crystal, symmetry, system, method, remark, result, observed
Ba4PbBi3O12, R-3, -, r2SCAN+rVV10, -, enthalpy of formation -2.05 eV/atom, -
NaGdFe2Ti4O12, P42mc, -, "r2SCAN+U, with HSE06's ε∞", -, static ε_r 64.1, -
NiPd3O6, Pbam, transition: Néel, HSE06 fit to orders, -, "mean-field Néel temperature T_N from HSE06 energy mapping 14 K; Weiss temperature θ from exchange constants fitted to HSE06 spin-configuration energies -6 K; magnon band width W_mag (HSE06 fit to spin configurations) 5 meV; spin-wave velocity (HSE06, total-energy mapping) 2.0 km/s", -
ScCo4In, F-43m, -, revTPSS, -, crystal density 8.33 g/cm3; density of states at the Fermi energy 1.39 per eV per atom, -
CsI2Cl5, P21, -, r2SCAN+rVV10, -, incompressibility 12 GPa, -
Na6VPS8, P-4, -, HSE, -, enthalpy of formation -1.06 eV/atom, -
AlGe2Si2As, P3m1, (11-20) surface, r²SCAN, -, ionisation energy 5.05 eV, -
PON, Pca21, (0 1 0) slab, r²SCAN, -, γ_surf 0.03 J/m2, -
CaGeP2S6, P1, -, r²SCAN, -, crystal density 2.47 g/cm3; ΔE vs. competing phases 64 meV atom⁻¹; cohesion energy 3.76 eV/atom, -
PdIBr, P212121, -, r²SCAN, -, mean atomic volume 31.6 Å³ per atom, -
Tl3Cu2V2O8, P-1, -, r2SCAN+U, -, enthalpy of formation -1.55 eV/atom, -
Al5O3N3, Pmm2, -, Boltzmann equation in r2SCAN, -, coherence fraction κ_C/(κ_P + κ_C) at 300 K from r2SCAN BTE calculations 0.27 %; ratio of maximum to minimum directional lattice thermal conductivity at 300 K from the Boltzmann transport equation with the r2SCAN functional 3.96; minimum over directions of the lattice thermal conductivity κ_l at 300 K from r2SCAN Boltzmann transport 36.08 W/mK; mode-averaged phonon linewidth normalized by frequency at 300 K with the r2SCAN meta-GGA 0.3 %; mean phonon thermal conductivity at 300 K calculated with the r2SCAN functional 81.13 W/mK, -
(NO)(PF6), P212121, -, r2SCAN+rVV10, -, crystal density 2.77 g/cm3; ΔE vs. competing phases 6 meV atom⁻¹; cohesion energy 3.97 eV/atom, -
CaP3NOF18, P1, -, r2SCAN+rVV10, -, crystal density 2.78 g/cm3; ΔE vs. competing phases 0 meV atom⁻¹; cohesion energy 4.28 eV/atom, -
CdAu2SnS4, P2/c, temperature: 300, HSE, -, "lattice part of the thermal conductivity parallel to c at 300 K (Boltzmann transport theory, HSE06 hybrid DFT) 2.87 W/mK", -
LiAl7, Fm-3m, -, anisotropic Eliashberg theory in PBEsol, -, T_c obtained by solving the anisotropic Eliashberg equations 0.6 K, -
WFe2B2, P4/mbm, -, r²SCAN, -, incompressibility 262 GPa, -
ThNiSn, P63mc, -, Slack's formula on r2SCAN's elastic constants, -, lattice thermal conductivity at 300 K from the Slack model 4.1 W/mK, -
Tl2LaBr5, Pnma, -, r2SCAN+rVV10, -, shear modulus 11 GPa; modulus of elasticity 28 GPa, -
In2Si2O7, C2/m, -, HSE06 with spin-orbit coupling where it matters, -, electron band mass 0.39 m_e, -
perovskite HoCrO3, -, -, r2SCAN+U, 4f moments left out, site magnetic moment (max.) 2.37 μB; magnetization 0.00 T; energy gain of the FM state over the most stable alternative spin configuration -23 meV per magnetic atom, "ordered moment = 7 μB (for Ho, 4.2 K, antiferromagnetic component only)"
YWO3N, P41, -, TASK, -, computed E_g^dir − E_g (TASK) 0.00 eV, -
GeSi2, R-3, "temperature: 600, bands: hse06, carriers: electrons, doping: 21", phonons at Γ and the response to a field (r2SCAN+rVV10), -, static relative permittivity supplied to AMSET 18.1; effective polar phonon frequency in energy units 24 meV, -
Mg2Hf2OHF13, P1, -, r2SCAN+rVV10, -, enthalpy of formation -3.41 eV/atom, -
OsTe2, Pnnm, "temperature: 300, bands: hse06, carriers: electrons, doping: 19", phonons at Γ and the response to a field (r2SCAN), -, static relative permittivity supplied to AMSET 23.3; effective polar phonon frequency in energy units 26 meV, -
Ca6CuSn2N, Fm-3m, (1 1 0) slab, r²SCAN, may be polar, γ_surf 0.80 J/m2, -
RbAuAl2Te4, P1, -, r²SCAN, -, incompressibility 10 GPa, -
Hf19N18, R-3, -, r²SCAN, -, magnetic moment 0.00 μB per atom, -
Gd2Mo4O15, P-1, -, r²SCAN, -, incompressibility 63 GPa, -
CsRb4SnP3, P21/c, -, HSE, -, computed E_g 1.50 eV, -
Sc2Pt2GeTe, I-42d, (2 1 3) slab, r²SCAN, may be polar, γ_surf 1.30 J/m2, -
La2Y5Ac4ScO18, P21/c, -, "r2SCAN, of the electrons alone, at long wavelengths", -, index of refraction (n) 2.057; birefringence 0.040, -